DFT results

Q: What does PBEsol ΔSCF on HSE06 geometries give for a Si atom (bonded to 2 O at 1.60 to 1.62 Å, 1 H at 1.65 Å and 1 Si at 2.26 Å; bonded to the added H; 0.5 Å into the amorphous SiO2 from the interface) at interstitial H (charge +1; 0.2 Å into the Si from the interface) in a stack of (001)Si/SiO2 structure (model no. 2) (remark: atoms' shifts narrowly missed their lab check; one small model of the interface; includes a wider rearrangement of the stack; atoms move off their sites; the frozen core made Si's shifts 12% too large in test molecules)?
A: The Si 2p binding energy shift with respect to the same atom without the defect is 0.85 eV, the initial-state Si 2p binding energy shift relative to the same atom in the defect-free structure is 0.90 eV and the ΔEB^final(Si 2p), screening term only, vs. the same atom without the defect is -0.05 eV.